Calculated properties

1. Si(100)-(2×1):H surface (one H per dimer atom) after substitution of I for H at 0.8 sites/nm², recoil ejection of SiI from the surface, whole SiI group kicked along the outward surface normal, 3 Si–Si bonds to the surface, group's Si atom 2.29 Å below the topmost atom, 1.18 nm² cell, 0 K: r²SCAN mean length of its Si-Si bonds to the surface (before the kick) 2.37 Å, Si-I bond length within the group (before the kick) 2.48 Å, total Bader charge of the group (before the kick) -0.19 e